Calculations on single CO on free-standing 1L h-BN (one molecule) with a 13-atom vacancy of the three hexagons about one B, each of the 9 rim atoms bonded to one H (in its physisorption well) with HSE06-D3(BJ) on r2SCAN+rVV10 geometries yield a computed occupied–unoccupied gap at the Brillouin-zone centre (92-atom periodic sheet) of 4.38 eV.